Within rigid-ion Morse (force field), the thortveitite-type Sc₂Ge₂O₇ (110) surface (thickness t = 5.1 Å) is found to have a surface formation energy of 1.04 J/m2.